Computed values

SrPb₄Se₄S (space group Immm, no. 71) (-3% (100) biaxial strain, out-of-plane dimension fixed) was studied in r2SCAN meta-GGA, where its calculated energy band gap equals 1.0 eV. Within HSE06 hybrid DFT, ZrTi₃B₂ (space group P1, no. 1) (ordered P1 structure with 46% unlike-atom pairs) is found to have a calculated energy band gap of 0.0 eV. Rb₃CrH₆ (space group Fm-3m, no. 225) was studied in PBEsol+DMFT, where its calculated energy band gap equals 3.3 eV. Al₂PbZrO₆ (space group R3, no. 146) (ordered R3 structure with 100% unlike-atom pairs) was studied in DD-r²SCANH, where its calculated energy band gap equals 4.9 eV.